DFT results

| Crystal | Space group | System | Theory | Result |
|---|---|---|---|---|
| Zn4TeSe3 | P-43m | fluorine substitutional on tellurium | r²SCAN+rVV10 with HSE06 band edges | emission width at 300 K (hole capture at charge -1) 0.41 eV |
| MgCdO2 | R-3m | neutral cadmium vacancy, at the Cd-rich extreme | DFT-r2SCAN | unrelaxed formation energy 5.59 eV; change of net moment 2 μB |